{"formula": "RuPd", "sg": "#221", "xc": "DFT-PBEsol", "remark": "doubtful: it includes the strain energy of another functional's geometry", "ΔE (vs. P4/mmm phase) [meV atom⁻¹]": 257.9}
{"formula": "CdSnSSe", "sg": "#123", "case": "at 4 GPa", "xc": "DFT-PBE", "volume change [%]": -5.888}
{"formula": "PbCdSeTe", "sg": "#160", "xc": "PET-OMat-S (machine-learned potential)", "average volume per atom [Å³/atom]": 29.3}
{"formula": "HfSnS2Se2", "case": "sheet, +3% biaxial strain in its plane", "xc": "PET-OMat-S (machine-learned potential)", "E_strain [meV atom⁻¹]": 15.03, "mean in-plane stress (σxx + σyy)/2 (negative in compression) [N/m]": 1.711}